Computed values

1. Ti6C5O (C2/m): DFT-PBEsol formation energy per atom -1.28 eV atom⁻¹
2. ordered CdPb2I5.5Br0.5 (Pm): vdW-DF-C09 (remark: doubtful: it includes the strain energy of another functional's geometry) formation energy per atom -1.07 eV atom⁻¹
3. BeCd3Zn6S10 (Pm): DFT-PBEsol formation energy per atom -0.75 eV atom⁻¹
4. AgNbS3 (P21/m): DFT (LDA) (remark: doubtful: it includes the strain energy of another functional's geometry) formation energy per atom -0.76 eV atom⁻¹
5. Fe4Ni (I4/m): DFT-PBEsol formation energy per atom 0.04 eV atom⁻¹
6. Ni3AgSn3 (Cm): r2SCAN+rVV10 formation energy per atom -0.07 eV atom⁻¹
7. ordered Ta0.375Nb0.625 (R32): DFT (r2SCAN) formation energy per atom 0.09 eV atom⁻¹
8. TlCuSe (P63/mmc): hybrid DFT (HSE06) (remark: doubtful: it includes the strain energy of another functional's geometry) formation energy per atom -0.36 eV atom⁻¹; vs experimental value: TlCuSe (P4/nmm): formation enthalpy -81.37 kJ/mol (298 K, EMF)